rev-vdW-DF2//r²SCAN+rVV10 run on bare tungsten(110), methoxo(methyl)bis(methylcyclopentadienyl)hafnium adsorbed on a full inhibitor layer of (dimethylamino)trimethylsilane (bound by SiMe3(NMe2) → SiC5H14N* + ½ H2; 2.0 per nm²), 1.48 nm² cell (remark: not checked against measurements) finished: molecular adsorption energy (negative if bound) = -0.54 eV
rev-vdW-DF2//r²SCAN+rVV10 run on amorphous HfO₂ with 6.7×10¹⁴ OH/cm², methoxo(methyl)bis(methylcyclopentadienyl)hafnium adsorbed on a full inhibitor layer of bis(dimethylamino)dimethylsilane (bound by SiMe2(NMe2)2 + H* → SiC4H12N* + C2H7N; 1.7 per nm²), 1.19 nm² cell (remark: not checked against measurements; one patch of a glass that a learned potential made) finished: molecular adsorption energy (negative if bound) = -0.57 eV